Computed values

When the neutral point defect v<sub>N</sub> (next to 1 Ge and 2 Si) in tetragonal ordered Ge<sub>0.5</sub>Si<sub>2.5</sub>N<sub>4</sub> (I-4) (28-atom simulation cell, with respect to the elemental phases) is calculated with PBEsol (remark: doubtful: it includes the strain energy of another functional's geometry), the defect formation energy is 4.45 eV.
We ran r2SCAN on the neutral point defect v<sub>Nb</sub> (site 2 of 4) in orthorhombic HfTaNb<sub>4</sub>N<sub>6</sub> (Amm2) (24-atom simulation cell, with respect to the elemental phases) (remark: doubtful: it includes the strain energy of another functional's geometry) and found that its defect formation energy is 1.50 eV.
We ran MACE-MPA-0 (machine-learned potential) on the neutral point defect v<sub>S</sub> in trigonal MoSTe (P-3m1) ((0001) biaxial strain ε = +3% (indexed on the ordered crystal's axes), 24 atoms per cell, elemental reference states) (remark: doubtful: it includes the strain energy of another functional's geometry) and found that its defect formation energy is 2.77 eV.
When a neutral Te vacancy (next to 2 Pb and 4 Sn) in PbSnTe2 (Cmmm) (under -1% of biaxial strain in the (110) plane ({100} on the underlying cubic axes), 32-atom cell, from the pure elements) is calculated with PBEsol, the defect formation energy is 2.06 eV.
When the neutral point defect v<sub>As</sub> (site 4 of 6) in trigonal ordered Ga<sub>0.5</sub>Al<sub>0.5</sub>As (P3m1) (48-atom simulation cell, with respect to the elemental phases) is calculated with PBEsol, the defect formation energy is 3.54 eV.
We ran PBEsol on a neutral N interstitial in Sc2In2AlN5 (R3m) (40-atom cell, from the pure elements) and found that its defect formation energy is 3.14 eV.
When the neutral point defect v<sub>Li</sub> in rhombohedral Li (R-3m) (36-atom supercell at +2% equibiaxial strain parallel to (111), pure elements as reservoirs) is calculated with LDA, the defect formation energy is 0.69 eV. Measurements on Li (bcc, Im-3m) find a vacancy formation energy of 0.48 eV.
When the neutral point defect Al<sub>P</sub> in cubic ordered Al<sub>0.25</sub>In<sub>0.75</sub>P (P-43m) (32-atom simulation cell, with respect to the elemental phases) is calculated with PBE, the defect formation energy is 3.13 eV.
When the neutral point defect Li<sub>i</sub> in monoclinic Sn<sub>2</sub>GeSiO<sub>8</sub> (C2) (24-atom simulation cell, with respect to the elemental phases) is calculated with LAK (remark: doubtful: it includes the strain energy of another functional's geometry), the defect formation energy is 0.76 eV.
When the neutral point defect v<sub>As</sub> in zincblende AlAs (F-43m) (54-atom simulation cell, As-rich chemical potentials) is calculated with SCAN (remark: doubtful: it includes the strain energy of another functional's geometry), the defect formation energy is 4.58 eV.
We ran PBE on the neutral point defect O<sub>i</sub> in monoclinic NaSb (P2<sub>1</sub>/c) (32-atom simulation cell, Sb-rich chemical potentials) (remark: doubtful: it includes the strain energy of another functional's geometry) and found that its defect formation energy is -2.17 eV.
We ran LDA on the neutral point defect H<sub>i</sub> in anatase (TiO<sub>2</sub>) (30-atom simulation cell, O-rich chemical potentials) (remark: doubtful: it includes the strain energy of another functional's geometry) and found that its defect formation energy is -0.15 eV.
When the neutral point defect Ti<sub>Zr</sub> in orthorhombic ZrTiGe<sub>2</sub>O<sub>8</sub> (Immm) (48-atom simulation cell, with respect to the elemental phases) is calculated with r2SCAN, the defect formation energy is 0.66 eV.
When the neutral point defect v<sub>O</sub> (site 3 of 4) in monoclinic ordered Mg<sub>0.75</sub>Zn<sub>0.25</sub>O (Pm) (32-atom simulation cell, with respect to the elemental phases) is calculated with MACE-MPA-0 (machine-learned potential), the defect formation energy is 6.76 eV.
We ran r2SCAN on the neutral point defect v<sub>Sb</sub> in cubic AlSb (F-43m) (32-atom simulation cell, Sb-rich chemical potentials) (remark: doubtful: it includes the strain energy of another functional's geometry) and found that its defect formation energy is 4.46 eV.
When the neutral point defect O<sub>i</sub> in B3 ZrC (32-atom simulation cell, C-rich chemical potentials) is calculated with SCAN (remark: doubtful: it includes the strain energy of another functional's geometry), the defect formation energy is -2.13 eV.
When the neutral point defect v<sub>Sn</sub> in rhombohedral ordered Sn<sub>0.2</sub>Si<sub>0.8</sub>C (R3m) (40-atom simulation cell, with respect to the elemental phases) is calculated with PBE, the defect formation energy is 3.69 eV.
We ran PET-OMAD-S (machine-learned potential) on a neutral Ge-on-S antisite (site 1 of 2) in Ge6S2SeTe3 (P1) (24-atom cell, from the pure elements) and found that its defect formation energy is 1.17 eV.
We ran PET-MAD-S 1.6 (machine-learned potential) on the neutral point defect Zn<sub>i</sub> in monoclinic ordered Cd<sub>0.4</sub>Zn<sub>0.6</sub>S (Cm) (30-atom simulation cell, with respect to the elemental phases) and found that its defect formation energy is 2.48 eV.
When the neutral point defect v<sub>Si</sub> in trigonal TiGeCSi (P3m1) (36-atom simulation cell, with respect to the elemental phases) is calculated with PBEsol, the defect formation energy is 2.23 eV.
When the neutral point defect Ge<sub>Si</sub> (site 1 of 2) in tetragonal ordered Sn<sub>0.0625</sub>Si<sub>0.4375</sub>Ge<sub>0.5</sub> (I-4m2) (32-atom simulation cell, with respect to the elemental phases) is calculated with r2SCAN+D3(BJ) (remark: doubtful: it includes the strain energy of another functional's geometry), the defect formation energy is -0.04 eV.
We ran PBEsol+D3(BJ) on the neutral point defect v<sub>Ga</sub> in L12 LuGa<sub>3</sub> (32-atom simulation cell, Lu-rich chemical potentials) (remark: doubtful: it includes the strain energy of another functional's geometry) and found that its defect formation energy is 0.91 eV.
We ran LDA on the neutral point defect Al<sub>Sb</sub> in trigonal GaAl<sub>2</sub>As<sub>2</sub>Sb (P3m1) (24-atom simulation cell, with respect to the elemental phases) (remark: doubtful) and found that its defect formation energy is 1.81 eV.
When a neutral As vacancy in GaAlPAs (R3m) (28-atom cell, from the pure elements) is calculated with r2SCAN, the defect formation energy is 4.07 eV.